ZrYSe₃ in P2₁/m, No. 11, (010) surface plane, t_film = 5.7 Å
functional: HSE06
theoretical band gap: 0.00 eV

Pd₃MgP in P2₁/m, No. 11
functional: HSE12s
theoretical band gap: 0.00 eV

In₆Ni₃Pd in P3m1, No. 156, (112̄0) surface plane, t_film = 8.8 Å
functional: HSE06
theoretical band gap: 0.00 eV

L12 Pt₃Cr
functional: HSE06
theoretical band gap: 0.00 eV

InAl2BAs4 in R3m, (11-20) surface, 3.9 Å film
functional: HSE06
theoretical band gap: 2.27 eV

TlMnSbI6 in P312, (11-20) surface, 15.0 Å film
functional: r2SCAN
theoretical band gap: 2.35 eV

BaNCOI in Pnma, No. 62, (001) surface plane, t_film = 5.9 Å
functional: HSE06
theoretical band gap: 5.29 eV

Ba7Sr4Ca, (10-10) film, about 12 Å thick (on the ordered crystal's own axes), with K for the outermost Ba
functional: HSEsol
theoretical band gap: 0.00 eV

RuTa₂Sc in Immm, No. 71, (010) surface plane, t_film = 9.0 Å
functional: r2SCAN
theoretical band gap: 0.00 eV

Ti2Nb3N5 in C2/m, (010) surface, 6.5 Å film
functional: HSEsol
theoretical band gap: 0.00 eV

chalcopyrite GaInSb₂, (110) surface plane, t_film = 11.2 Å
functional: HSE06
theoretical band gap: 1.06 eV
measured: bulk Ga0.5In0.5Sb (alloy, F-43m): band gap 0.34 eV

SnGe₄ in I4₁/a, No. 88
functional: r2SCAN
theoretical band gap: 0.00 eV